Calculated properties

Q: What does EAM (force field) give for D022 TaPd3 (uniaxial [100] strain of +2.4%)?
A: The E_strained − E_unstrained is -2.845 meV per atom and the tension-positive uniaxial stress is -2.263 GPa.

Task: estimate the PBEsol result for tetragonal ordered In0.5Al0.5Sb (P-4m2, No. 115) (under biaxial strain of +2% in the (001) plane, other dimensions fixed).
Answer: E_strained − E_unstrained 7.473 meV per atom and mean biaxial stress (tension positive) 1.987 GPa

Q: What does PBEsol give for tetragonal ordered In0.5Al0.5P0.75As0.25 (P-4m2, No. 115) (uniaxial [110] strain of +1.5%)?
A: The E_strained − E_unstrained is 1.124 meV per atom and the tension-positive uniaxial stress is 1.047 GPa.

Q: What does MACE-MPA-0 (machine-learned potential) give for SrCaYAgSe4 (P2/m) (+0.8% biaxial strain in the (001) plane)?
A: The E_strained − E_unstrained is 0.893 meV per atom and the mean biaxial stress (tension positive) is 0.664 GPa.

Task: estimate the MACE-MPA-0 (machine-learned potential) result for monoclinic Pt2P3N (P21, No. 4) (uniaxial [010] strain of -3%).
Answer: E_strained − E_unstrained 8.178 meV per atom and tension-positive uniaxial stress -6.140 GPa

Task: estimate the MACE-MPA-0 (machine-learned potential) result for Y3ScO6 (R-3) (+1% uniaxial strain along [11-20]).
Answer: E_strained − E_unstrained 0.772 meV per atom and tension-positive uniaxial stress 1.710 GPa

Q: What does vdW-DF2 give for orthorhombic Ba5P4 (barium phosphide) (Cmce, No. 64) (+3% (001) biaxial strain)?
A: The E_strained − E_unstrained is 12.82 meV per atom and the mean biaxial stress (tension positive) is 1.915 GPa.

Q: What does PBEsol give for monoclinic ordered Al1.5In0.5S3 (Cm, No. 8) (under biaxial strain of +3% in the (001) plane, other dimensions fixed)?
A: The E_strained − E_unstrained is 10.12 meV per atom and the mean biaxial stress (tension positive) is 2.037 GPa.

Q: What does PET-MAD-S 1.6 (machine-learned potential) give for rhombohedral CuInAl3GaO8 (R3m, No. 160) (under biaxial strain of -1.5% in the (0001) plane, other dimensions fixed)?
A: The E_strained − E_unstrained is 5.972 meV per atom and the mean biaxial stress (tension positive) is -6.516 GPa.

Q: What does PET-OMAD-S (machine-learned potential) give for rhombohedral Mn (R-3m, No. 166) (+1% (0001) biaxial strain)?
A: The E_strained − E_unstrained is 3.527 meV per atom and the mean biaxial stress (tension positive) is 5.145 GPa.

Task: estimate the PET-OMAD-S (machine-learned potential) result for rhombohedral ordered Ge0.4Sn0.6 (R3m, No. 160) (+3% (0001) biaxial strain).
Answer: E_strained − E_unstrained 14.93 meV per atom and mean biaxial stress (tension positive) 2.523 GPa

Q: What does optB88-vdW give for AlB2N3 (Imm2) (+2% biaxial strain in the (010) plane, other dimensions held)?
A: The E_strained − E_unstrained is 12.85 meV per atom and the mean biaxial stress (tension positive) is 13.10 GPa.

Task: estimate the GFN1-xTB (tight binding) result for hexagonal ordered Si0.5Ge0.5 (P63mc, No. 186) (-0.5% (10-10) biaxial strain).
Answer: E_strained − E_unstrained 0.543 meV per atom and mean biaxial stress (tension positive) -0.754 GPa

Task: estimate the SevenNet-l3i5 (machine-learned potential) result for orthorhombic CdPb2S3 (cadmium lead sulfide) (Immm, No. 71) (under biaxial strain of +1.6% in the (001) plane, other dimensions fixed).
Answer: E_strained − E_unstrained 5.142 meV per atom and mean biaxial stress (tension positive) 1.992 GPa

Task: estimate the PBEsol result for scheelite-type ZrGeO4 (-1.6% (100) biaxial strain).
Answer: E_strained − E_unstrained 6.410 meV per atom and mean biaxial stress (tension positive) -6.298 GPa

Q: What does MS-PBEl give for Pb4S2SeTe (P4mm) (+3% uniaxial strain along [100])?
A: The E_strained − E_unstrained is 4.365 meV per atom and the tension-positive uniaxial stress is 1.538 GPa.